First-principles data

Formula, System, Theory, Remark, "Infrared intensity (per cell, field normal to the surface) [km/mol]"
amorphous SiO2 with 4.1 OH/nm², "band of the bend of OH bonded to Si (mixed with the motion of the slab's own bonds; the 2nd highest in wavenumber of 3 such; one mode per cell) at the reacting site after the step O-H* + O-MoCl4* → (O)2MoCl3* + HCl (earlier: MoCl5 binds at O-H and loses Cl as HCl), 1.5 nm² cell", r2SCAN+rVV10, "not checked against measurements; one small patch, and a learned potential made the glass; the product may have lower forms", 15
otherwise H-saturated Si(110) surface, "band of the Si-H stretch of SiH bonded to three Si (one mode per cell) at the reacting site after the step GeH4(g) → GeH3* + H* (at two bonded surface atoms (bare Si and bare Si)), 1.3 nm² cell", r2SCAN+rVV10, not checked against measurements; the product may have lower forms, 9.2